| Compound | Symmetry | System | Theory | Result |
|---|---|---|---|---|
| CdPbTe2O6 | Pm | - | GGA-PBEsol | computed direct gap Eg,dir 1.741 eV |
| Al2B2N3As | Pmm2 | - | GGA-PBEsol | N(E) within ~0.2 eV of EF 0.165 states/eV per atom |
| AlB3N2P2 | R3m | at p = 6 GPa | GGA-PBE | conduction-band effective mass 0.40 m0 |
| BiCuAgPd | P3m1 | - | PET-OMAD-S (machine-learned potential) | C44 27.49 GPa; Poisson's ratio from the Hill-averaged bulk and shear moduli 0.426; longitudinal sound velocity vl (polycrystalline) 3.198 km s⁻¹; speed of sound (shear waves, polycrystal) 1.147 km s⁻¹; elastic Debye temperature θD 146.9 K |